First-principles data

Compound & Space group & Functional & Result \\
\hline
Zn₄Ir₄Ba₃ & I4̄3m, No. 217 & r²SCAN & real relative permittivity (n² − k²) at 633 nm -7.9; optical dielectric constant (imaginary part, 633 nm) 19 \\
VBiCa₂O₆ & Cmc2₁, No. 36 & r²SCAN & 11 component of the elastic stiffness tensor in Voigt notation 139 GPa; 12 component of the elastic stiffness tensor in Voigt notation 26.4 GPa; 13 component of the elastic stiffness tensor in Voigt notation 52.6 GPa; 22 component of the elastic stiffness tensor in Voigt notation 85.3 GPa; 23 component of the elastic stiffness tensor in Voigt notation 47.8 GPa; 33 component of the elastic stiffness tensor in Voigt notation 188 GPa \\
Mo₆RbSe₇ & R3̄, No. 148 & r²SCAN & Vzz(Rb) 1.43 ×10²¹ V/m²; η of the EFG at Rb 0.00; magnitude of e²qQ/h at the Rb site 4.61 MHz; highest Rb NQR frequency 2.30 MHz \\
CaKSbS₄ & P2₁/m, No. 11 & r2SCAN+rVV10 & magnitude of e²qQ/h at the Ca site 1.86 MHz; highest Ca NQR frequency 0.367 MHz; Vzz(Sb) -2.58 ×10²¹ V/m²; η of the EFG at Sb 0.69; magnitude of e²qQ/h at the Sb site 33.9 MHz; highest Sb NQR frequency 9.44 MHz \\
Be₂MgCs₂S₄ & C2/m, No. 12 & r²SCAN & DOS effective mass md* of the conduction band 0.83 m0; conduction band effective density of states Nc at 300 K 1.9e+19 per cm³; gap to the next-higher conduction band 0.41 eV; hole effective mass mh* 1.2 m0; valence band DOS mass 4.2 m0; effective valence band density of states (300 K) 2.1e+20 per cm³ \\
Al₃Pd₁₂Mg & P4/mmm, No. 123 & r²SCAN & ε″ (interband, 0.5 eV) 65; ε″ (interband, 0.75 eV) 38; ε″ (interband, 1 eV) 29; ε″ (interband, 1.25 eV) 23; ε″ (interband, 1.5 eV) 22; ε″ (interband, 2 eV) 28 \\
Zn₂Rb₂Si₈O₁₉ & C2, No. 5 & r²SCAN & Vzz(Rb) 2.40 ×10²¹ V/m²; η of the EFG at Rb 0.83; magnitude of e²qQ/h at the Rb site 7.74 MHz; highest Rb NQR frequency 4.29 MHz; Vzz(Zn) -5.40 ×10²¹ V/m²; η of the EFG at Zn 0.56 \\
CaNiSnO₉P₂ & Pnma, No. 62 & r2SCAN+U & electron m* (∥ b) 0.48 m0; electron effective mass along a 0.64 m0; electron effective mass me* along the c direction 0.70 m0 \\